Calculated properties

We ran HISS on an O vacancy with 2 Al in place of Hf and Zr beside it near the interface of orthorhombic Hf0.5Zr0.5O2(100) on amorphous SiO2 (0.3 Å from interface 1, on the orthorhombic Hf$_{0.5}$Zr$_{0.5}$O$_{2}$ side) (remark: one site in one model; shallow levels aren't counted) and found that its stable charge with the Fermi level at the VBM of orthorhombic Hf0.5Zr0.5O2 is 2 e and its stable charge with the Fermi level at the CBM of orthorhombic Hf0.5Zr0.5O2 is -2 e.